First-principles data

Crystal	Theory	Remark	Result
H–I bond scission of HI* to H* + I* over Mo(321)	RPBE//rev-vdW-DF2	the saddle is mainly another motion than the bond's breaking	forward barrier Ea,fwd, referenced to the adsorbed reactant 0.09 eV; energy of the activated complex relative to the reactant in the gas phase -0.33 eV
the reaction CH2C(CH2)CH2O* → CH2C(CH)CH2O* + H* on Ru(10-15)	r2SCAN+rVV10//rev-vdW-DF2	the same calculation in rev-vdW-DF2 missed its lab check	forward barrier Ea,fwd, referenced to the adsorbed reactant 0.63 eV